Simulation summary

compound; space group; method; remark; K/μ; longitudinal sound velocity [km s⁻¹]; S-wave velocity V_S [km s⁻¹]; average sound velocity [km s⁻¹]; Debye temp. [K]; glass limit of κ_lat [W m⁻¹ K⁻¹]
Y4Ni13C4; Cmmm; r²SCAN; metallic, and in good metals electrons carry most of the heat; 2.43; 6.02; 3.11; 3.48; 444; 1.3
BaHfGe2O7; C2; r²SCAN; -; 2.11; 5.51; 2.97; 3.31; 406; 1.1
YCu4Ga; F-43m; r²SCAN; metallic, and in good metals electrons carry most of the heat; 2.43; 4.87; 2.51; 2.81; 342; 0.92
TlAlS2; C2/c; r2SCAN+rVV10; -; 3.25; 3.36; 1.57; 1.76; 181; 0.43
BaNi2Cu; R-3m; r²SCAN; metallic, and in good metals electrons carry most of the heat; 2.59; 4.08; 2.06; 2.31; 254; 0.62
Sr3InGa3; C2/m; r²SCAN; metallic, and in good metals electrons carry most of the heat; 1.58; 3.76; 2.20; 2.44; 236; 0.48
C9H7NaO7; P-1; r2SCAN+rVV10; -; 2.24; 4.77; 2.52; 2.82; 396; 1.2
Ca2ScSbO6; P21/c; r²SCAN; -; 1.72; 7.87; 4.50; 5.01; 648; 1.8
TaVGeC; P-6m2; r²SCAN; metallic, and in good metals electrons carry most of the heat; 1.96; 5.85; 3.22; 3.59; 455; 1.2
HfTaSnC; P-3m1; r²SCAN; metallic, and in good metals electrons carry most of the heat; 1.74; 4.82; 2.75; 3.05; 358; 0.89
LaSc3Au2; Pmc21; r²SCAN; metallic, and in good metals electrons carry most of the heat; 2.99; 3.63; 1.74; 1.96; 204; 0.48
Ta4MnSi; P4/mcc; r²SCAN; metallic, and in good metals electrons carry most of the heat; 1.83; 5.11; 2.87; 3.20; 376; 0.94